compound, space group, case, method, result
tetragonal Y5Ir2Pb, I4/mcm, -, r²SCAN, density 8.33 g/cm³; cohesive energy 5.49 eV/atom; states at Fermi level 0.99 per eV per atom
Zr3Be4Se, P-6m2, -, r²SCAN, density 5.27 g/cm³; energy above competing phases -6 meV/atom; cohesive energy 4.91 eV/atom; states at Fermi level 0.29 per eV per atom
trigonal Mg5Ag5Sb, P3m1, (0001) face, r2SCAN+rVV10, surface energy 0.82 J/m²
zinc silicate-III, -, -, DD-r2SCANH with spin-orbit coupling, excess of the least direct gap over the band gap by DD-r2SCANH 0.00 eV